- Zr₄SeS (C2/m): GFN1-xTB (tight binding) (remark: doubtful: it includes the strain energy of another functional's geometry) Zr₂S–Zr₂Se mixing energy (P63/mmc endmembers as reference) -10.69 meV atom⁻¹